Calculated properties

We ran RPBE//rev-vdW-DF2 on the reaction MoO2(CH3)F* → MoO2F* + CH3* on Mo(110) and found that its activation energy (Ea) relative to the adsorbed reactant state is 0.22 eV.
When the reaction CH3CHC* → CH2CHC* + H* on Ru(10-15) is calculated with RPBE//rev-vdW-DF2, the activation energy (Ea) relative to the adsorbed reactant state is 0.12 eV.
When CCHCHCHCCHCHC(ads) → CHCHCHC(ads) + CCHCHC(ads) on Rh(111) is calculated with optB88-vdW//rev-vdW-DF2 (remark: the same calculation in rev-vdW-DF2 missed its lab check), the activation energy (Ea) relative to the adsorbed reactant state is 1.34 eV.
We ran rev-vdW-DF2 on the dissociation of adsorbed SiF into adsorbed F and Si on the Si-terminated IrSi(011) surface (lattice parameters b < a < c) (remark: this method missed its lab check) and found that its activation energy (Ea) relative to the adsorbed reactant state is 0.60 eV.
When the dissociation of adsorbed RuH2(PF3)2 into adsorbed RuH2(PF3) and PF3 on the Al-terminated RuAl(100) surface precovered with 7.4 aluminum atoms per nm² (simulation cell of 1.07 nm² in the surface plane) is calculated with rev-vdW-DF2 (remark: this method missed its lab check on clean surfaces' barriers), the activation energy (Ea) relative to the adsorbed reactant state is 1.07 eV, the reverse Ea relative to isolated adsorbed products is 0.86 eV and the transition-state energy relative to that on the clean surface, both referenced to the gas phase is -0.20 eV.
We ran r²SCAN+rVV10//rev-vdW-DF2 on the dissociation of Ta(NH2)F2* into Ta(NH)F2* and H* on N-terminated ε-TaN(10-11) (remark: the same calculation in rev-vdW-DF2 missed its lab check) and found that its activation energy (Ea) relative to the adsorbed reactant state is 1.18 eV.
When CHOH(a) → COH(a) + H(a) on Ti5Si3(0001)-Si/Ti is calculated with optB88-vdW//rev-vdW-DF2 (remark: the same calculation in rev-vdW-DF2 missed its lab check; the program warned about an electronic state; the saddle is mainly another motion than the bond's breaking), the activation energy (Ea) relative to the adsorbed reactant state is 0.89 eV.
When CH2C* dissociation to CHC* + H* at the (111) surface of iridium is calculated with optB88-vdW//rev-vdW-DF2 (remark: the same calculation in rev-vdW-DF2 missed its lab check), the activation energy (Ea) relative to the adsorbed reactant state is 1.50 eV.